Calculated properties

a mean-field microkinetic model on optB88-vdW//rev-vdW-DF2 (worse than guessing on published processes) run on thermal ALD of NiSi on Ni/Si-terminated NiSi(010) (axes b < a < c) from Ni(dmap)2, then SiH3Cl, doses: 10 Pa for 2 s then 100 Pa for 10 s, with 5 s purges, dmap: 1-dimethylamino-2-propoxide (remark: this model missed its lab check; growth from the precursor alone may be false; the precursor already loosens a ligand as it lands; the model has no sink for the precursor's carbon, so any that stays limits growth; some by-products' volatility is assumed; saturation is unsure, as dense layers rebuild the surface; self-limited growth, off the film's composition, with solid SiO2 favoured; the amount may depend on the film's assumed reach) finished: net Ni atom uptake per ALD cycle at 100 °C = 12 atoms/nm², net Si atom uptake per ALD cycle at 100 °C = 19 atoms/nm²